Simulation summary

| compound | symmetry | method | remark | result |
|---|---|---|---|---|
| SnCd3Se4 | I-42m, no. 121 | PBEsol | - | hole effective mass (harmonic mean over directions) 0.716 m_0 |
| Sr5SSe4 | I4/mmm | rVV10 | - | hole effective mass (harmonic mean over directions) 0.433 m_0 |
| Zn2HgCdS4 | P3m1, no. 156 | TM | - | hole effective mass (harmonic mean over directions) 0.365 m_0 |
| Al4Se3S | Cm, no. 8 | LDA | - | hole effective mass (harmonic mean over directions) 0.424 m_0 |
| ScAl3GeO8 | Cm | PBEsol | - | hole effective mass (harmonic mean over directions) 5.219 m_0; G_VRH 83.79 GPa; Young's modulus (Voigt–Reuss–Hill average) 215.3 GPa; frequency of the highest optical mode at Γ in the computed cell 862.0 cm^-1; Poisson's ratio from the Hill-averaged bulk and shear moduli 0.285; polycrystalline longitudinal sound velocity 8.455 km/s |
| BeMgSi2P4 | I-4, no. 82 | r2SCAN | - | hole effective mass (harmonic mean over directions) 0.405 m_0; G_VRH 52.13 GPa; Young's modulus (Voigt–Reuss–Hill average) 130.8 GPa; frequency of the highest optical mode at Γ in the computed cell 518.0 cm^-1; Poisson's ratio from the Hill-averaged bulk and shear moduli 0.255; polycrystalline longitudinal sound velocity 8.182 km/s |
| GaSiO3 | P-31m, no. 162 | PBEsol | - | hole effective mass (harmonic mean over directions) 0.576 m_0; G_VRH 73.95 GPa; Young's modulus (Voigt–Reuss–Hill average) 190.3 GPa; elastic stiffness constant C11 349.9 GPa; elastic stiffness constant C12 102.7 GPa |
| PbKSb | P63mc, no. 186 | LDA (VWN) | doubtful: the gap is so narrow that the bands may be inverted | hole effective mass (harmonic mean over directions) 0.300 m_0 |
| PbSn5Si4Ge2 | P1, no. 1 | HSE06 | - | hole effective mass (harmonic mean over directions) 0.057 m_0; enthalpy of mixing ΔH_mix from the Imm2 end members Sn3Si2Ge and Pb3Si2Ge 6.916 meV atom⁻¹ |
| Ba3Hf2TiO9 | P-3m1 | PBEsol | doubtful | hole effective mass (harmonic mean over directions) 1.216 m_0 |
| LiClF6 | R-3, no. 148 | PBEsol | doubtful | hole effective mass (harmonic mean over directions) 2.415 m_0 |
| AuMgCsS2 | Cmme, no. 67 | r2SCAN+SOC | doubtful | hole effective mass (harmonic mean over directions) 0.530 m_0 |
| HfSc2MgO6 | R-3, no. 148 | r2SCAN | - | hole effective mass (harmonic mean over directions) 2.844 m_0 |
| Al3As2Sb | Imm2, no. 44 | PBEsol | doubtful | hole effective mass (harmonic mean over directions) 0.218 m_0 |
| GeHfO3 | R3m, no. 160 | r2SCAN | - | hole effective mass (harmonic mean over directions) 1.481 m_0 |
| Al3GaIn2Sb6 | P31m, no. 157 | TASK | - | hole effective mass (harmonic mean over directions) 0.177 m_0 |
| ScCaLiF6 | P-6, no. 174 | PBEsol | doubtful | hole effective mass (harmonic mean over directions) 5.448 m_0 |
| Y4C3 | I-43d | PBEsol | - | hole effective mass (harmonic mean over directions) 0.130 m_0; G_VRH 31.39 GPa; Young's modulus (Voigt–Reuss–Hill average) 84.00 GPa; elastic stiffness constant C11 133.9 GPa; elastic stiffness constant C12 62.69 GPa |
| AlGaB2N4 | R3m, no. 160 | LAK | - | hole effective mass (harmonic mean over directions) 0.654 m_0 |
| Al4InP3Sb2 | R3m, no. 160 | AK13 | - | hole effective mass (harmonic mean over directions) 0.329 m_0 |
| Au2ZnSnS3Se | P1 | r2SCAN | doubtful | hole effective mass (harmonic mean over directions) 0.845 m_0 |
| AlLaCN2O2 | P3m1, no. 156 | PBEsol | doubtful | hole effective mass (harmonic mean over directions) 1.543 m_0 |
| AuCsSe | Cmcm, no. 63 | PBEsol | - | hole effective mass (harmonic mean over directions) 0.751 m_0 |
| Na5BrI4 | I4/mmm, no. 139 | LDA | - | hole effective mass (harmonic mean over directions) 0.906 m_0 |